Computed values

## thermal ALD process for NbSi<sub>2</sub> with Nb(CH<sub>3</sub>O)<sub>5</sub> as the first precursor and Si<sub>2</sub>H<sub>6</sub> as the second reactant on Si-terminated NbSi<sub>2</sub>(10-12), doses: 10 Pa for 2 s then 100 Pa for 10 s, with 5 s purges
a mean-field microkinetic model on rev-vdW-DF2 (worse than guessing on published processes) results
remark: this model missed its lab check; growth from the precursor alone may be false; the model has no sink for the precursor's carbon, so any that stays limits growth; saturation is unsure, as dense layers rebuild the surface; unlimited, CVD-like growth from an endless supply of gas, with solid C favoured; not yet steady
net Nb deposition per ALD cycle at 400 °C: 0.24 atoms/nm²
net Si deposition per ALD cycle at 400 °C: 0.49 atoms/nm²